{"compound": "Zr6CoAl2", "space_group": "P-62m, hexagonal", "method": "r2SCAN meta-GGA", "remark": "the magnetic order is undecided", "magnetic moment [μB per atom]": 0.14}
{"compound": "La3Ga5SnO14", "space_group": "P321", "method": "r2SCANh", "magnetic moment [μB per atom]": 0.00}
{"compound": "half-Heusler LuAuSn", "method": "r2SCAN meta-GGA", "magnetic moment [μB per atom]": 0.00}
{"compound": "TiNi6Ga", "space_group": "P4/mmm", "method": "GGA-PBEsol", "magnetic moment [μB per atom]": 0.00}
{"compound": "Ca6Sn2NF", "space_group": "Fm-3m, cubic", "method": "r2SCAN meta-GGA", "magnetic moment [μB per atom]": 0.00}
{"compound": "Fe4GaAl3", "space_group": "P4/mmm, tetragonal", "method": "r2SCAN meta-GGA", "magnetic moment [μB per atom]": 0.00}
{"compound": "SrNdAlO4", "space_group": "I4mm, tetragonal", "method": "r2SCAN meta-GGA", "remark": "4f moments left out", "magnetic moment [μB per atom]": 0.00}
{"compound": "Ti3GeO8", "space_group": "I-42m, tetragonal", "method": "r2SCAN meta-GGA", "magnetic moment [μB per atom]": 0.00}
{"compound": "RbSb", "space_group": "P2_12_12_1, orthorhombic", "method": "r2SCAN meta-GGA", "magnetic moment [μB per atom]": 0.00}
{"compound": "VPd6Al", "space_group": "P4/mmm, tetragonal", "method": "GGA-PBEsol", "remark": "the magnetic order is undecided", "magnetic moment [μB per atom]": 0.00}
{"compound": "Ta2VSe6", "space_group": "C2/m, monoclinic", "method": "r2SCAN+rVV10", "magnetic moment [μB per atom]": 0.00}
{"compound": "CaRh2Si2", "space_group": "I4/mmm, tetragonal", "method": "r2SCAN meta-GGA", "magnetic moment [μB per atom]": 0.00}
{"compound": "RbV3O8", "space_group": "P2_1/m, monoclinic", "method": "r2SCAN+rVV10", "magnetic moment [μB per atom]": 0.00}
{"compound": "BiTaO4", "space_group": "Pnna, orthorhombic", "method": "HSE06+D3", "magnetic moment [μB per atom]": 0.00}
{"compound": "NdThCo4", "space_group": "Pmmm, orthorhombic", "method": "r2SCAN meta-GGA", "remark": "4f moments left out", "magnetic moment [μB per atom]": 0.00}
{"compound": "GeSb2S4", "space_group": "R3m, rhombohedral", "method": "r2SCAN+rVV10", "magnetic moment [μB per atom]": 0.00}
{"compound": "Sc3Se2S2", "space_group": "C2/m, monoclinic", "method": "r2SCAN meta-GGA", "magnetic moment [μB per atom]": 0.00}
{"compound": "Cu2BeSnTe4", "space_group": "I-4", "method": "HSE06 hybrid DFT", "magnetic moment [μB per atom]": 0.00}
{"compound": "La3RhO6", "space_group": "P21/c", "method": "HSE06 hybrid DFT", "magnetic moment [μB per atom]": 0.00}
{"compound": "PtSnO4", "space_group": "I41md", "method": "r2SCAN meta-GGA", "magnetic moment [μB per atom]": 0.00}
{"compound": "NaSbS2", "space_group": "C2/c, monoclinic", "method": "HSE06+D3", "magnetic moment [μB per atom]": 0.00}
{"compound": "GaAlSe3", "space_group": "Cc, monoclinic", "method": "r2SCAN meta-GGA", "magnetic moment [μB per atom]": 0.00}
{"compound": "TbAl2Ge2", "space_group": "P-3m1", "method": "r2SCAN+rVV10", "remark": "4f moments left out", "magnetic moment [μB per atom]": 0.00}
{"compound": "Sc7Ni2Te2", "space_group": "Imm2, orthorhombic", "method": "r2SCAN meta-GGA", "remark": "the magnetic order is undecided", "magnetic moment [μB per atom]": 0.06}
{"compound": "MnNiSn", "space_group": "F-43m", "method": "r2SCAN meta-GGA", "magnetic moment [μB per atom]": 1.24}
{"compound": "InGa2Te3", "space_group": "C2/m", "method": "r2SCANh", "magnetic moment [μB per atom]": 0.00}
{"compound": "Cd3SbI2Cl", "space_group": "Pm, monoclinic", "method": "r2SCAN+rVV10", "magnetic moment [μB per atom]": 0.00}
{"compound": "KLi4Pb8", "space_group": "I4/mmm, tetragonal", "method": "r2SCAN meta-GGA", "magnetic moment [μB per atom]": 0.00}
{"compound": "LiAu2Ga2", "space_group": "P-3m1", "method": "r2SCAN+rVV10", "magnetic moment [μB per atom]": 0.00}
{"compound": "diopside (CaMgSi2O6)", "space_group": "C2/c", "method": "HSE06 hybrid DFT", "magnetic moment [μB per atom]": 0.00}
{"compound": "Cu2ZnGeTe2S2", "space_group": "C2, monoclinic", "method": "r2SCAN+rVV10", "magnetic moment [μB per atom]": 0.00}
{"compound": "LaHg2", "space_group": "P6/mmm, hexagonal", "method": "vdW-DF-cx", "magnetic moment [μB per atom]": 0.00}